With GGA-PBEsol, we obtain for Mn3Sn (space group Pm-3m, cubic) (remark: not the ground state; without LO-TO splitting) a highest phonon wavenumber at q = 0 (without LO–TO splitting) of 280 1/cm.

With HSEsol, we obtain for YCo2Ni2Sn (space group Cmmm, orthorhombic) a calculated energy band gap of 0.0 eV.